1. RhH* dissociation to Rh* and H* on the Rh(111) surface: rev-vdW-DF2 (remark: this method missed its lab check) activation energy from the adsorbed reactant 0.23 eV
2. gas-phase oxidative addition Ru(CH3)Cp(CO) + SiH2Cl2 → Ru(SiH2Cl)(CH3)CpCl(CO): ωB97X-D3(BJ) (remark: the bond is only partly broken in the product) Si–Cl distance in the product (broken bond) 2.48 Å, residual Si···Cl Mayer bond order in the product after cleavage of that bond 0.41, new Ru–Si bond length in the product 2.40 Å, Mayer bond order between the newly bonded Ru and Si atoms in the product 0.70, new Ru–Cl bond length in the product 2.39 Å, Mayer bond order between the newly bonded Ru and Cl atoms in the product 0.70
3. the reaction Ta(CH2)(CH3)2Cl2* → Ta(CH3)2Cl2* + CH2* on Al-terminated Al3Ta(110): rev-vdW-DF2 d(Ta–C) at the transition state for the bond being cleaved 3.45 Å, abs(ν_imag) at the TS, rigid slab 43 cm^-1, net Bader charge on the adsorbate in the activated complex -2.57 e, zero-point energy correction to the forward activation energy 0.01 eV
4. gas-phase dissociative ionization e⁻ + ZrCl3(OEt) → ZrCl3⁺ + OEt + 2 e⁻: PBE0-D3(BJ)//ωB97X-D3(BJ) (remark: not checked against measurements; a structure keeps a stray imaginary mode) reaction threshold energy from thermochemistry at 0 K 12.64 eV
5. the reaction Ru(PhEt)(chd)* → Ru(cyclo[CH2CHCHCHCHCH])(PhEt)* + H* on Ru(0001) precovered with 10.1 H per nm², 1.59 nm² cell, PhEt: ethylbenzene, chd: 1,3-cyclohexadiene: harmonic transition-state theory on optB88-vdW//rev-vdW-DF2 (remark: the same calculation in rev-vdW-DF2 missed its lab check on clean surfaces' barriers; the search may have missed a lower arrangement of the layer; any barrier to entering the layer is left out; may be too fast, as any rise to the separated fragments isn't counted) decadic logarithm of the reactive sticking coefficient at 300 °C in the absence of blocking by the layer -0.2
6. gas-phase reaction SrF2 → SrF + F: PBE0-D3(BJ) initial-state Sr-F bond length for the ligand that is lost 2.111 Å, total Wiberg-Mayer bond order to the dissociating ligand 0.25, relaxed force constant of the dissociating bond 201 N/m, q_Bader(LG), reactant (LG = leaving group) -0.84 e, vertical electronic dissociation energy (unrelaxed fragments) 557 kJ mol⁻¹
7. 180° ferroelectric domain wall lying in the (31-40) plane of wurtzite BeO, IDB* wall with one kink per 3.5 unit cells, moving by kink propagation, -4% biaxial strain in the basal plane: r²SCAN+rVV10 (remark: this method missed its lab check) excess length normal to the domain wall 2 pm
8. acetylacetonate dissociation into CH3CCHC(CH3)O and O on the Co/Si-terminated (100) surface of CoSi, acac: acetylacetonate: rev-vdW-DF2 (remark: not checked against measurements) surface reaction energy ΔE, each adsorbate in its own cell -0.05 eV
9. amorphous In-Ga-Zn-O (In:Ga:Zn = 3:1:2), In atom (bonded to 5 O; 2.77 Å from the defect) at interstitial H (charge -1; as H on metal; nearest metals In at 1.8 Å, In at 2.0 Å, In at 2.8 Å, In at 3.0 Å and In at 3.4 Å): r2SCAN (remark: such values missed their lab check, which had only other elements; a learned potential made the glass; usually not the lowest form at this charge; includes a lasting rearrangement of the glass) ¹¹⁵In quadrupolar coupling constant C_Q -219 MHz, quadrupole asymmetry parameter η 0.74
10. pristine Cu(111), C atom (bonded to 3 H and Ga) of intact adsorbed GaMe, adsorbed at an areal density of 1.14/nm²: PBEsol ΔSCF on r²SCAN+rVV10 geometries (remark: not checked against measurements; the hole is probably overscreened in this small cell) core-level C 1s binding-energy shift (relative to C bonded to 3 H and Ga in gaseous GaMe, after adding the adsorbate-free surface's work function) -0.53 eV
11. bare copper(111) versus amorphous SiO2, OH coverage 4.1 nm⁻², initial uptake of bis(cyclopentadienyl)dimethylhafnium after the inhibitor (dimethylamino)trimethylsilane (100 Pa; a layer with a one-molecule gap in each cell wherever it stays), precursor pressure of 10 Pa: transition-state theory on optB88-vdW//r²SCAN+rVV10 (no better than guessing on published processes) (remark: r2SCAN+rVV10 missed its lab check on sticking probabilities; first steps on ideal surfaces, not a film's selectivity; one patch of a glass that a learned potential made; the limits are for a further step that takes 1 s or no time; the slab has a lower form; this approach missed its lab check on selectivity; uptake on Cu(111) may be too high; uptake on SiO2 is rough) lower limit of log10 r_uptake(Cu(111)) − log10 r_uptake(SiO2) at 150 °C -4.3, lower limit of log10 r_uptake(Cu(111)) − log10 r_uptake(SiO2) at 250 °C -3.6, upper limit of log10 of the uptake rate on Cu(111) over that on SiO2 at 150 °C 1.4, upper limit of log10 of the uptake rate on Cu(111) over that on SiO2 at 250 °C 1.3
12. gas-phase dissociative electron attachment e⁻ + Ge(O)Me2 → GeMe2⁻ + O: B2GP-PLYP-D3(BJ)//ωB97X-D3(BJ) (remark: not checked against measurements) reaction threshold energy from thermochemistry at 0 K 4.34 eV